Within DFT-PBE, copper diselenide (100) (space group No. 58) (5.1 Å film) is found to have a computed band gap of 0.0 eV. In the lab, bulk CuSe2 (phase not stated) shows a band gap of 0 eV (a metal, no gap). Within DFT-PBE, HfSiC2 (space group P3m1) is found to have a computed band gap of 1.1 eV. Within PBE0@PBE, beta-trisilicon tetranitride (0001) (7.3 Å film) is found to have a computed band gap of 4.0 eV. Experimentally, bulk Si3N4 (amorphous) has a band gap of 5.0 eV (stoichiometric). Within DFT-PBE, Zr5HfN6 (space group No. 12) is found to have a computed band gap of 0.0 eV.